Computed values

## AuIn2Se4 in I-4
r²SCAN+rVV10 results
plasma frequency: 2.32 eV
rms Fermi velocity: 2.71 ×10⁵ m/s
resistivity times mean free path: 26.2 ×10⁻¹⁶ Ω m²
lowest plasma frequency: 2.31 eV
highest plasma frequency: 2.35 eV
resistivity times mean free path along best axis: 24.8 ×10⁻¹⁶ Ω m²